Compound; Case; Functional; Remark; C_Q (e²qQ/h) of ⁶⁷Zn [MHz]
amorphous InGaZnO4 with a low mass density of 5.24 g cm⁻³; "Zn atom (bonded to 5 O; 3.91 Å from the defect) at interstitial H (charge +1; as a hydroxyl; nearest metals Ga at 2.5 Å, Zn at 2.5 Å, Zn at 2.9 Å, In at 3.1 Å and In at 3.4 Å)"; HSE06 on r2SCAN geometries; "such values missed their lab check; a learned potential made the glass"; 22.6